When gaseous Sn(hmds)2⁻ (doublet, anion of: bis(bis(trimethylsilyl)amido)tin) is calculated with ωB97X-D3(BJ), the Hirshfeld charge on Sn is 0.10 e, the Hirshfeld charge on each bis(trimethylsilyl)amido ligand is -0.55 e, the Hirshfeld atomic spin population of tin is 0.70 and the Hirshfeld spin population on each bis(trimethylsilyl)amido ligand is 0.16.
We ran transition-state theory on HSE06-D3(BJ)//r²SCAN+rVV10 on Mo(CO)6 adsorbed on amorphous HfO2 surface bearing 6.7 OH groups per nm² (1.19 nm² supercell) (remark: not checked against measurements; one patch of a glass that a learned potential made) and found that its Arrhenius activation energy E_a,des for desorption of the intact molecule, T = 250 °C is 0.86 eV, its log10(k_des/s⁻¹) for molecular desorption at 150 °C is 6.6, its log10(k_des/s⁻¹) for molecular desorption at 250 °C is 8.6, its log10(k_des/s⁻¹) for molecular desorption at 350 °C is 9.9 and its log10(k_des/s⁻¹) for molecular desorption at 450 °C is 10.8.
When fcc Rh Σ5 (310)[001] symmetric tilt grain boundary with W segregant (substitutional solute on the Rh site, 4.38 atoms nm⁻²) is calculated with r²SCAN + Landauer transport (remark: this method missed its lab check on pure metals' clean boundaries; may not be converged), the change in specific resistance relative to the clean grain boundary is 0.141 fΩ m², the specific resistance is 0.666 fΩ m², the average electron reflection coefficient is 61.2 % and the area-normalized Landauer conductance is 0.9187 ×10¹⁵ S/m².
We ran rev-vdW-DF2 on the reaction CH2CHCC* → CHCHCC* + H* on Al/Ir-terminated IrAl(110) (remark: not checked against measurements) and found that its surface reaction energy ΔE, each adsorbate in its own cell is -0.33 eV.
We ran DFT-r2SCAN on an O atom (bonded to 2 In, 1 Ga and 1 Zn; 2.11 Å from the defect) at interstitial H (charge -1; as a hydroxyl; nearest metals Ga at 2.3 Å, In at 2.4 Å, Zn at 2.7 Å, In at 2.7 Å and Zn at 2.8 Å) in amorphous In-Ga-Zn oxide (In:Ga:Zn = 2:1:2) (remark: such values missed their lab check; a learned potential made the glass; it may ionize in a larger cell; metals trap two of the electrons, and in HSE06 such forms are almost never as stable as charge +1) and found that its ¹⁷O quadrupole coupling C_Q (eQV_zz/h) is -3.18 MHz and its EFG asymmetry parameter η is 0.84.
When a Zn atom (bonded to 4 O; 3.09 Å from the defect) at interstitial H (charge +1; as a hydroxyl; nearest metals Zn at 2.3 Å, Ga at 2.4 Å, Ga at 2.7 Å, Zn at 2.9 Å and Zn at 3.1 Å) in a-InGaZnO (In:Ga:Zn = 1:1:2) is calculated with DFT-r2SCAN (remark: such values missed their lab check; a learned potential made the glass; includes a lasting rearrangement of the glass), the QCC C_Q for Zn-67 is 19.9 MHz and the EFG asymmetry parameter η is 0.57.
When O-vacancy defect in an a-In-Ga-O film composition of In:Ga = 1:5 (atomic) (sample #2 (180 atoms), Fermi level at the CBM, relative to ½O2) is calculated with DFT-HSE06 (remark: a learned potential made the glass; not checked against measurements), the formation energy at the most stable site in charge state +2 is 3.01 eV and the formation energy at the most stable site in charge state 0 is 2.81 eV.
We ran DFT-r2SCAN on the (Sc_{Ga} + V_{N}) complex in wurtzite GaN (total magnetization (μB): 1 for q = 0, 2 for q = -1) (remark: the spin is unsure; one charge would lose its carrier to a band; such values missed their lab check) and found that its spectral width of the emission at T = 0 K (h⁺ capture, initial q = -1) is 0.36 eV.
When Sb in place of one Mo atom 4.1 Å below the Si-terminated Mo3Si(110) surface is calculated with rev-vdW-DF2, the vertical offset of Sb above the highest atoms of the clean substrate is -4.04 Å, the off-centre displacement of the antimony atom is 0.07 Å, the shortest Sb–Mo distance is 2.51 Å, the shortest Sb–Si distance is 2.82 Å, the Bader charge on Sb is -0.03 e and the largest atomic displacement in the host lattice is 0.13 Å.
We ran transition-state theory on r²SCAN+rVV10 on the reaction Hf(MeCp)2Me2 → C14H19Hf* + H* (by C-H scission; Hf(MeCp)2Me2 = dimethylbis(methylcyclopentadienyl)hafnium) at a full inhibitor layer of aniline (bound by aniline → C6H6N* + ½ H2; 2.0 per nm²) on bare W(110) slab (1.48 nm² supercell, gas pressure 10 Pa) (remark: not checked against measurements; an unconfirmed saddle; assumes that the H is carried off; with estimated vibrations) and found that its base-10 logarithm of the per-site net rate in s⁻¹ at 150 °C, assuming no competing reactions is 3.0, its base-10 logarithm of the per-site net rate in s⁻¹ at 250 °C, assuming no competing reactions is 1.8 and its base-10 logarithm of the per-site net rate in s⁻¹ at 350 °C, assuming no competing reactions is 1.0.
When antipolar orthorhombic (Pbca) HfO2 with La on 12.5% of the cation sites and W on 6.25% of the cation sites (stress-free, one quasi-random Hf26La4W2O64 cell) is calculated with DFT-PBEsol (remark: not checked against measurements), the shortest cell edge in the pseudocubic setting is 5.076 Å, the intermediate-length cell edge in the pseudocubic setting is 5.120 Å and the max(a_pc, b_pc, c_pc) is 5.279 Å.
We ran LAK on r²SCAN geometries on an O atom (neighbours Ga at 1.89 Å (which has 5 O), In at 2.04 Å (4 O), In at 2.25 Å (6 O); 4.06 Å from the defect) at an O vacancy holding one H (charge 0; as H on metal; the missing O was bonded to 1 In and 3 Zn; nearest metals Zn at 1.7 Å, Zn at 1.9 Å, Zn at 2.6 Å, In at 2.7 Å and Ga at 3.2 Å) in glassy InGaZnO4 (remark: not checked against measurements; a learned potential made the glass; this form is never the stable one in HSE06) and found that its isotropic ¹⁷O hyperfine constant a_iso is -54.9 MHz, its ¹⁷O hyperfine principal value (smallest in magnitude) is -32.4 MHz, its principal value of A(¹⁷O) with the second-largest magnitude is -33.6 MHz and its principal value of A(¹⁷O) with the largest magnitude is -98.9 MHz.
When the gas-phase reaction MoO2I2 + SiH4 → MoO2HI + SiH3I is calculated with transition-state theory on ωB97M(2)//PBE0-D3(BJ) (remark: not checked against measurements), the log10 of the rate per molecule in s⁻¹ at a co-reactant partial pressure of 100 Pa and 200 °C is -10.3, the log10 of the rate per molecule in s⁻¹ at a co-reactant partial pressure of 100 Pa and 300 °C is -8.0 and the log10 of the rate per molecule in s⁻¹ at a co-reactant partial pressure of 100 Pa and 400 °C is -6.3.
We ran harmonic transition-state theory on r²SCAN+rVV10//rev-vdW-DF2 on the reaction CH3CC* → CH2CC* + H* on Al/Sc-terminated Al3Sc(111) (remark: the same calculation in rev-vdW-DF2 missed its lab check on barriers) and found that its base-10 logarithm of the forward reaction rate constant in s⁻¹ at 200 °C is 2.8, its base-10 logarithm of the forward reaction rate constant in s⁻¹ at 300 °C is 4.7, its base-10 logarithm of the forward reaction rate constant in s⁻¹ at 400 °C is 6.0 and its 300 °C reverse rate constant per site at unit coverages, log10(k/s⁻¹) is 6.5.
When an extra Ga atom in ordinary-density amorphous SiO2 built by bond switching (E_F = E_CBM − E_g/2) is calculated with r²SCAN+rVV10 on r²SCAN geometries (remark: not checked against measurements; the glass is a bond-switching model), the thermodynamically stable charge state is 1 e.
We ran DFT-r2SCAN on P-4m2 Si3Ge with 7.5×10²⁰ Sb atoms/cm³ occupying 2.08% of the Si positions (ordered alloy, periodic array of neutral dopants, site beside 2 Si and 2 Ge, at the undoped r2SCAN lattice, site symmetry mm2, no spin-orbit coupling) (remark: not checked against measurements; another form is close in energy, and other methods may prefer it; the sampled k-points may miss some valleys) and found that its height of the Fermi level above the conduction band bottom in the undoped crystal with the same free-electron density and a uniform neutralising background is 0.397 eV.